Simulation summary

According to r²SCAN, YGa6 on BeTe(001) has an interface energy per unit area of -0.41 J/m².
According to r2SCAN+rVV10, orthorhombic TcP3 (100) on cubic AlAs (111)A has a work of interfacial separation of 1.16 J/m², a shortest distance across the interface of 2.25 angstrom and an interface dipole Δ of -0.15 eV.
According to r2SCAN+rVV10 with HSE06 band edges, the cubic GaAs (110)/cubic BP (110) heterointerface has a valence band discontinuity ΔE_v (positive if higher in GaAs) of 0.02 eV and a conduction band discontinuity ΔE_c (positive if higher in GaAs) of -0.63 eV.
At the r2SCAN+rVV10 level, hexagonal Sr (0001) on SiO2 (110) (I-42d) shows a shortest distance across the interface of 2.32 angstrom.
According to r2SCAN+rVV10, cubic MgAl2O4 (100) on cubic C (100) has a shortest distance across the interface of 1.40 angstrom.
At the r2SCAN+rVV10 level, hexagonal Pd2Si (11-21) on trigonal Te (10-10) (remark: this method failed a lab check: work of separation) shows a work of interfacial separation of 1.04 J/m².
At the HSE06 + SOC level, AlAsSb (Sb content 37.5%)/GaAs, coherently strained to (001)-oriented AlP0.5625Sb0.4375 shows a conduction band discontinuity ΔE_c (positive if higher in GaAs) of -0.353 eV, a valence band discontinuity ΔE_v (positive if higher in AlAs0.625Sb0.375) of -0.109 eV, a calculated band gap E_g of AlAs0.625Sb0.375 of 1.462 eV and a calculated band gap E_g of GaAs of 1.000 eV.
At the r2SCAN+rVV10 with HSE06 band edges level, Fd-3m ZnGa2O4(100) on P4mm PbTiO3(210) shows a valence band discontinuity ΔE_v (positive if higher in ZnGa2O4) of -1.56 eV and a conduction band discontinuity ΔE_c (positive if higher in ZnGa2O4) of 0.00 eV.
At the r2SCAN+rVV10 level, Pnma Ca3SiO(100) on F-43m GaP(110) shows a work of interfacial separation of 1.31 J/m², a shortest distance across the interface of 2.25 angstrom and an interface dipole Δ of -2.88 eV.
At the dielectric-dependent PBE0 level, the Mg0.7Lu0.3O1.15–GaN interface (remark: a learned potential made the glass) shows a calculated band-gap energy of the gate insulator of 5.564 eV.
According to r2SCAN+rVV10 with HSE06 band edges, a vertical GaGeTe/GeSe heterostructure of monolayers has a conduction band discontinuity ΔE_c (positive if higher in GaGeTe) of -0.654 eV.
According to r²SCAN, InGaP2 (001) contacted by NiAs has an interface energy per unit area of 0.80 J/m².
According to r²SCAN, InAlP2 (110) contacted by ZrSi2 has an interface energy per unit area of 0.53 J/m².
At the r2SCAN+rVV10 level, rhombohedral LaCuO3 (01-12) on ilmenite-type CaSnO3 (10-14) (remark: this method failed a lab check: work of separation) shows a work of interfacial separation of 1.44 J/m².
According to HSE06 with r2SCAN's spin-orbit shift, a vertical InSe/CdPSe3 heterostructure of monolayers has a calculated band gap E_g of CdPSe3 of 2.368 eV and a calculated band gap E_g of InSe of 2.388 eV.
At the r²SCAN level, the interface between crystalline Pd3Ni and Al2O3, with 4.5 O/nm² at the interface (remark: a learned potential made the glass) shows a work function of the metal surface exposed by separating the interface of 5.845 eV and a work of separation W_sep without relaxation of 1.792 J/m².
According to dielectric-dependent PBE0, the Zr0.6Al0.4O1.8–InSb interface (remark: a learned potential made the glass; this method failed its lab check) has a calculated band-gap energy of the gate insulator of 6.080 eV.
According to r2SCAN+rVV10 with dielectric-dependent hybrid r2SCAN band edges, the cubic AlAs (110)/tetragonal CuInS2 (110) heterointerface, fit 3 (remark: this method missed its lab check) has a valence band discontinuity ΔE_v (positive if higher in AlAs) of -0.13 eV and a conduction band discontinuity ΔE_c (positive if higher in AlAs) of 0.95 eV.
According to r2SCAN+rVV10, I-42m Cu2ZnSiTe4(110) on Aea2 Si2CN4(100) has a work of interfacial separation of 0.45 J/m², a shortest distance across the interface of 1.92 angstrom and an interface dipole Δ of -0.15 eV.
At the r2SCAN+rVV10 level, Pu2C3-type Y2C3 (110) on L21 Co2MnAl (110) shows a work of interfacial separation of 2.74 J/m², a shortest distance across the interface of 2.03 angstrom and a CPD of -1.71 eV.
At the r2SCAN+rVV10 with HSE06 band edges level, tetragonal Nb4N5 (100) on a monoclinic Zn2V2O7 (111) substrate (remark: this method failed a lab check: a barrier's change between two metals on one substrate) shows an n-type SBH of 0.35 eV and a p-type SBH of 3.10 eV.
At the r²SCAN level, CdS (10-10) contacted by Ti shows an interface energy per unit area of -1.74 J/m².
At the r2SCAN+rVV10 with HSE06 band edges level, the ML BiOI/Bi (0001) interface (remark: this method failed a lab check: a barrier's change between two contacts, against spectra) shows a p-type SBH of 2.384 eV.
At the r2SCAN+rVV10 level, cubic YbHg (111) on monoclinic MnPS3 (001) (remark: this method failed a lab check: work of separation) shows a work of interfacial separation of 0.90 J/m².